Simulation summary

r²SCAN+rVV10 predicts that RhSnS in P21/c (temperature: 300, grain: 50) has a κL,c(300 K) from DFT (r2SCAN) + phonon BTE of 15.98 W/m-K.
r²SCAN+rVV10 predicts that Tl3BO3 in No. 176 has a ΔEf of -1.46 eV/atom.
r²SCAN+rVV10 gives Sn5Te6 in No. 12 a ρ_calc of 6.38 g cm⁻³, a ΔE vs. competing phases of 14 meV/atom, a cohesive energy of the solid of 3.19 eV/atom and a DOS(EF) of 0.45 per eV per atom.
the Bethe-Salpeter equation for an X-ray absorption spectrum (on r²SCAN's bands) gives Bi2Ba3O6 in No. 139 (remark: at one of O's 2 sites) an O K-edge XANES first-peak cross section (BSE) of 1.94 Mb.
r2SCAN gives Cu3PtLa2 in No. 44 a ρ_calc of 8.71 g cm⁻³, a ΔE vs. competing phases of 28 meV/atom, a cohesive energy of the solid of 4.71 eV/atom and a DOS(EF) of 0.77 per eV per atom.
DD-RSH-CAM with spin-orbit coupling gives ScInTe3 in R3m a calculated minimum direct energy gap less the fundamental gap with the dielectric-dependent range-separated hybrid DD-RSH-CAM of 0.21 eV.
r2SCAN predicts that famatinite-type Cu3AsSe4 has a shear modulus of elasticity of 26 GPa and an elastic modulus of 70 GPa. In experiments on Cu3AsSe4 (I-42m), the shear modulus is 25.2 GPa (298 K, ultrasound) and the Young's modulus is 70 GPa (298 K).
r²SCAN+U predicts that AgUF6 in P42/mcm has a shear modulus of elasticity of 5 GPa and an elastic modulus of 16 GPa.
r²SCAN, with HSE06's ε∞ gives MgMn2SnO6 in R3 a wavenumber of the highest vibrational mode at the Brillouin zone center with TO–LO splitting of 637 cm⁻¹ and a zero-frequency birefringence of 0.135.
PBEsol, with independent particles predicts that Bi3La4Te in No. 139 (gap: HSE06, wavelength: 193, period: 100, width: 30, height: 150) has a film refractive index at 193 nm of 1.14 and an Im(ñ) of the film at 193 nm of 2.31.
r2SCAN gives LiSbTeO6 in R3 a net magnetization of 0.00 μB per atom.
r2SCAN gives the (111) surface of SrRuSi2 in Cmcm (remark: perhaps lowered by a distortion) a γ_surf of 1.04 J/m².
PBEsol, with HSE06's band energies gives Al5As3Se3 in Cm (carriers: both) a μe (best axis, full e–ph matrix elements) of 260 cm² V⁻¹ s⁻¹, a μ(m*_DOS/m0)^(3/2) for electrons of 62 cm² V⁻¹ s⁻¹, a τm (electrons) of 44 fs, a magnitude of the Seebeck coefficient at an electron concentration of 10¹⁸ cm⁻³ in that model of 360 uV/K, a share of electron resistivity from LA and TA phonon scattering (nearest 5%) of 5 % and an electron density-of-states effective mass (HSE06) of 0.46 mₑ.
HSEsol predicts that MgP2 in No. 33 has a net magnetization of 0.00 μB per atom.
r²SCANh predicts that NaErTi2O6 in Pmn21 (remark: 4f moments left out) has a net magnetization of 0.00 μB per atom.
r²SCAN+rVV10 gives a melilite-type ZnSr2Ge2OS6(110) slab a γ_surf of 0.70 J/m².